crystal  symmetry  functional  result
Cs3Ge2BO7  C2/c  DFT-r2SCAN  mh* (2° from c) 7.0 m_e; hole eff. mass (2° from bc-plane normal) 13 m_e
K3LiPu2S6  C2/m  r2SCAN+rVV10  hole effective mass along b 0.75 m_e; hole eff. mass (3° from bc-plane normal) 5.5 m_e; mh* (3° from c) 12 m_e
YAuSe2  P-421m  DFT-r2SCAN  in-plane (ab) hole effective mass 0.72 m_e; mh* (∥ c) 0.58 m_e
KNa2MnCl6  P1  r2SCAN+U+rVV10  mh* at 16° from [1−11] 6.8 m_e; mh* at 14° from [1−1−1] 28 m_e
Tl3Ca2OsO6  C2/m  DFT-r2SCAN  mh* at 2° from [101] 1.1 m_e; mh* at 9° from [10−1] 5.9 m_e; hole effective mass along b 10 m_e
LiLaTe2  Pmmn  r2SCAN+rVV10  hole effective mass along b 0.67 m_e; mh* (∥ c) 0.74 m_e; a-axis hole effective mass 1.1 m_e
K2ThSnTe4  P2/m  r2SCAN+rVV10  valence-band hole effective mass at an angle of 7° to a 0.35 m_e; hole effective mass along b 1.6 m_e; valence-band hole effective mass at an angle of 7° to the reciprocal axis c* 3.7 m_e
TiP2S6  Fdd2  r2SCAN+rVV10  mh* (∥ c) 1.6 m_e; a-axis hole effective mass 2.0 m_e; hole effective mass along b 2.4 m_e